Calculated properties

RbCuMnF6 [P-1] / a test of r2SCAN's magnetic order (no splitting calculated) / mean altermagnetic splitting in HSE06: 0.000 eV
MnAsO4·H2O [C2/c] / a test of r2SCAN+U's magnetic order (no splitting calculated) / mean altermagnetic splitting in HSE06: 0.000 eV
InTiBr3 [C2/m] / a test of r2SCAN+U+rVV10's magnetic order (no splitting calculated) / mean altermagnetic splitting in HSE06: 0.000 eV
LiMnF4 [P2_1/c] / a test of r2SCAN's magnetic order (no splitting calculated) / mean altermagnetic splitting in HSE06: 0.000 eV
V2SI2 [Fddd] / a study of an altermagnet's splitting in HSE06 (with r2SCAN's k-mesh correction) (remark: from a coarse k-mesh) / mean altermagnetic splitting in HSE06: 0.077 eV
double perovskite Sr2CaIrO6 / a study of an altermagnet's splitting in HSE06 (with r2SCAN's k-mesh correction) (remark: from a coarse k-mesh) / mean altermagnetic splitting in HSE06: 0.015 eV
LiMnO2 (lithium manganese(III) oxide) [P2_1/c] / a test of r2SCAN's magnetic order (no splitting calculated) / mean altermagnetic splitting in HSE06: 0.000 eV
ScMoO2(OH)2 [Fdd2] / a study of an altermagnet's splitting in HSE06 (with r2SCAN+U's k-mesh correction) / mean altermagnetic splitting in HSE06: 0.042 eV
Mo2O5 (molybdenum pentoxide) [C2/c] / a study of an altermagnet's splitting in HSE06 (with r2SCAN+U's k-mesh correction) (remark: from a coarse k-mesh) / mean altermagnetic splitting in HSE06: 0.285 eV
RbCuF3 (rubidium copper trifluoride) [P4/mbm] / a test of r2SCAN+rVV10's magnetic order (no splitting calculated) / mean altermagnetic splitting in HSE06: 0.000 eV
SrCdOsO5 [C2/c] / a study of an altermagnet's splitting in HSE06 (with r2SCAN's k-mesh correction) (remark: from a coarse k-mesh) / mean altermagnetic splitting in HSE06: 0.055 eV
CoF4 (cobalt tetrafluoride) [I4_1md] / a test of r2SCAN+U's magnetic order (no splitting calculated) / mean altermagnetic splitting in HSE06: 0.000 eV
MnSbO2F [Cc] / a study of an altermagnet's splitting in HSE06 (with r2SCAN+U's k-mesh correction) / mean altermagnetic splitting in HSE06: 0.027 eV
BeCo2OF4 [I4_1/amd] / a study of an altermagnet's splitting in HSE06 (with r2SCAN+U's k-mesh correction) / mean altermagnetic splitting in HSE06: 0.052 eV
TaMoO4 [I4_1md] / a test of r2SCAN+U's magnetic order (no splitting calculated) / mean altermagnetic splitting in HSE06: 0.000 eV
MgMn4Te5 [Cmcm] / a study of an altermagnet's splitting in HSE06 (with r2SCAN+rVV10's k-mesh correction) / mean altermagnetic splitting in HSE06: 0.141 eV